Calculated properties

Q: What does HSE06 hybrid DFT give for MgIn2SnN4 (space group I-42m)?
A: The lattice constant a is 4.909 Å, the lattice constant c is 9.733 Å, the density is 6.071 g/cm³ and the mean distance to the nearest neighbour is 2.094 Å.

Q: What does MACE-MPA-0 (machine-learned potential) give for SnAuY (space group P6_3mc) (remark: without LO-TO splitting)?
A: The highest zone-center phonon is 168 cm⁻¹.

Q: What does vdW-DF-cx give for ZnInTlSiTe4 (space group I222) (remark: doubtful: differences from other cells or methods may come from unequal k-meshes, smearings or other settings)?
A: The highest zone-centre vibration of the computed cell is 333.4 cm⁻¹.

Task: estimate the vdW-DF2 result for Ra2Rb2SO2 (space group C2/m).
Answer: formation energy -1.95 eV per atom

Task: estimate the PBEsol+DMFT result for PtPdSi (space group F-43m).
Answer: largest lasting moment of a d shell in the paramagnet 0.019 μB, largest instantaneous moment of a d shell 0.755 μB and mass enhancement of the quasiparticles 1.014

Q: What does r2SCAN+rVV10 give for ordered MoS0.25Te1.75 (space group P3m1) (uniaxially strained by -2% along [0001])?
A: The lowest optical phonon at the zone centre (negative if imaginary) is 18.22 cm⁻¹.

Q: What does MS-B86bl give for Ir2BaO6 (space group P-31m)?
A: The formation energy is -1.12 eV per atom.

Task: estimate the Stillinger-Weber (force field) result for ordered CdS0.4Se0.4Te0.2 (space group I-4m2) (remark: without LO-TO splitting).
Answer: highest zone-center phonon 372 cm⁻¹